HfPb4Ba2O8 (No. 139); SevenNet-0 (machine-learned potential); VRH shear modulus G 33.85 GPa; VRH Young's modulus 89.47 GPa; largest normal-mode wavenumber at the simulation cell's Brillouin-zone center 544.5 1/cm; VRH Poisson's ratio 0.321; polycrystalline longitudinal elastic wave velocity v_l 4.018 km s⁻¹; S-wave velocity of the polycrystalline material 2.062 km s⁻¹
TiIrCoAl (P4mm); MACE-MPA-0 (machine-learned potential); VRH shear modulus G 80.41 GPa; VRH Young's modulus 213.7 GPa; C11 268.5 GPa; C12 188.3 GPa; C13 165.1 GPa; C33 299.0 GPa
CsPbI2Br (Cmc21); GGA-PBEsol; VRH shear modulus G 6.71 GPa; VRH Young's modulus 17.63 GPa; alloy formation enthalpy from the Cmcm parent compounds CsPbI3 and CsPbBr3 7.466 meV per atom; VRH Poisson's ratio 0.314; polycrystalline longitudinal elastic wave velocity v_l 2.144 km s⁻¹; S-wave velocity of the polycrystalline material 1.118 km s⁻¹
ZnHgSSe (Cc); GGA-PBEsol; VRH shear modulus G 22.23 GPa; VRH Young's modulus 59.67 GPa; largest normal-mode wavenumber at the simulation cell's Brillouin-zone center 307.5 1/cm; alloy formation enthalpy from the I-42d parent compounds Hg2SSe and Zn2SSe 7.092 meV per atom; VRH Poisson's ratio 0.342; polycrystalline longitudinal elastic wave velocity v_l 3.747 km s⁻¹